DFT results

- monoclinic Sc5GeTe5 (C2/m), (100) slab, film thickness 18.1 Å: DFT-LDA near-Fermi-level density of states (DOS, window half-width ≈ 0.2 eV) 0.427 states/eV per atom
- MgY2Sc, (110) surface slab, ca. 7 Å thick, outermost magnesium exchanged for silver: mBEEF near-Fermi-level density of states (DOS, window half-width ≈ 0.2 eV) 1.456 states/eV per atom
- tetragonal Rh4PdAl5 (P4/mmm), (110) slab, film thickness 6.3 Å: SG4 near-Fermi-level density of states (DOS, window half-width ≈ 0.2 eV) 0.550 states/eV per atom
- tetragonal Hf4IrAu (P4/mmm), (110) slab, film thickness 9.1 Å: DFT (PBEsol) near-Fermi-level density of states (DOS, window half-width ≈ 0.2 eV) 0.813 states/eV per atom